Simulation summary

SCAN gives Zr3Sn2CGe4 [#44] a density of states within about 0.2 eV of the Fermi level of 0.188 states/eV per atom.